Crystal, Symmetry, System, Method, Remark, Surface energy σ [J m⁻²], expt.
KRbAu2, Fm-3m, "(110) surface, 8.7 Å film", r2SCAN+rVV10, doubtful: it includes the strain energy of another functional's geometry, 0.30, -
In2BAlN4, I-4, "(100) surface, 11.4 Å film", r²SCAN, -, 2.51, -
InGaN2, P3m1, "(11-20) surface, 8.4 Å film", LDA, doubtful: it includes the strain energy of another functional's geometry, 1.54, -
LiPN2, I-42d, "(110) slab, 9.7 Å film", PET-OMat-S+D3(BJ) (machine-learned potential), -, 2.39, -
cubic SrF2, Fm-3m, "(110) surface, 10.2 Å film", WC, -, 0.65, "SrF2 (fluorite, Fm-3m): surface energy 0.26 J/m² (controlled cleavage)"
GaAl2Sb3, P3m1, "(11-20) surface, 4.4 Å film", MACE-MPA-0+D3(BJ) (machine-learned potential), -, 0.64, -
In3P2Sb, P3m1, "(11-20) slab, 4.4 Å film", PET-OMat-S+D3(BJ) (machine-learned potential), -, 0.54, -
β-iron monoboride, -, "(001) slab, 4.0 Å film", PBEsol, -, 3.18, -
θ-Al2O3, C2/m, "(100) surface, 11.6 Å film", WC, doubtful: it includes the strain energy of another functional's geometry, 0.99, Al2O3 (phase not stated): mean surface energy 0.905 J/m² (face)
LiSnSb (lithium tin antimonide), Cmc21, "(100) slab, 4.3 Å film", PBEsol, -, 0.47, -
NaLi5P2 (sodium lithium phosphide), P3m1, "(11-20) slab, 6.5 Å film", LDA, doubtful: it includes the strain energy of another functional's geometry, 0.75, -
Ti2CSi, Pmc21, "(010) slab, 14.1 Å film", RPBE, doubtful: it includes the strain energy of another functional's geometry, 1.82, -